DFT results

Compound	Symmetry	System	Method	Energy of hydrolysis to GeH4 [eV per H₂O]
Ni3SrGe2	P63/mmc	anion: Ge	r²SCAN	-1.81